Simulation summary

Ge4Bi3InTe10 (space group Pm), neutral Ge-on-Te antisite (site 10 of 10), 36-atom cell, from the pure elements
functional: OFR2
remark: doubtful: it includes the strain energy of another functional's geometry
ΔEf: 1.3 eV

Ti2N (space group P-3m1), v_Ti[0], 27-atom supercell, N-rich conditions
functional: HSE06
remark: doubtful: it includes the strain energy of another functional's geometry
ΔEf: 1.9 eV

Al6Cu2Ni3Co (space group Amm2), v_Ni[0] (site 3 of 3), pure-element reservoirs, 24-atom supercell
functional: MACE-MPA-0 (machine-learned potential)
ΔEf: 1.1 eV

Ga11PdCa (space group P-1), v_Ga[0] (10-fold site), pure-element reservoirs, 26-atom supercell
functional: rev-vdW-DF2
remark: doubtful: it includes the strain energy of another functional's geometry
ΔEf: -0.3 eV

MgNb2O6 (space group P21/c), neutral O interstitial, 36-atom cell, from the pure elements
functional: r2SCAN
ΔEf: 1.7 eV

AuKRbP (space group Amm2), v_Au[0], pure-element reservoirs, 32-atom supercell
functional: HSE06
remark: doubtful: it includes the strain energy of another functional's geometry
ΔEf: 2.1 eV

Ca6NbO8 (space group Fm-3m), neutral O interstitial, 30-atom cell, from the pure elements
functional: r2SCAN
ΔEf: -3.0 eV

Ga2NAs (space group Pm), v_As[0] (site 3 of 3), pure-element reservoirs, 24-atom supercell
functional: BEEF-vdW
remark: doubtful: it includes the strain energy of another functional's geometry
ΔEf: 0.9 eV

MgAg3 (space group C2/m), neutral Mg-on-Ag antisite (site 3 of 3), 32-atom cell, Ag-rich
functional: r2SCAN+SOC
remark: doubtful: it includes the strain energy of another functional's geometry
ΔEf: 0.4 eV

CuZnF5 (space group C2/c), neutral F vacancy (site 1 of 3), 28-atom cell, from the pure elements
functional: WC
remark: not the ground state; doubtful: it includes the strain energy of another functional's geometry
ΔEf: 1.2 eV

Al2Ga2NP3 (space group P1), v_P[0] (site 2 of 3), pure-element reservoirs, 32-atom supercell
functional: PBEsol
remark: doubtful
ΔEf: 2.5 eV

YPdAs (space group P31m), neutral Pd vacancy, 27-atom cell, from the pure elements
functional: r2SCAN
ΔEf: 1.0 eV

TiBa2Se4 (space group P21/m), O_i[0], pure-element reservoirs, 28-atom supercell
functional: MACE-MPA-0+D3(BJ) (machine-learned potential)
ΔEf: -2.0 eV

AgAu9Mn2 (space group P4/mmm), H_i[0], pure-element reservoirs, 24-atom supercell
functional: PBEsol
remark: not the ground state
ΔEf: 0.8 eV

Cu7Ni (space group P2/m), v_Cu[0] (site 3 of 5), 32-atom supercell, Ni-rich conditions
functional: optB86b-vdW
remark: doubtful: it includes the strain energy of another functional's geometry
ΔEf: 1.4 eV

Ni4ZrHf2Si4 (space group C2/m), v_Hf[0], pure-element reservoirs, 33-atom supercell
functional: SevenNet-0 (machine-learned potential)
ΔEf: 3.0 eV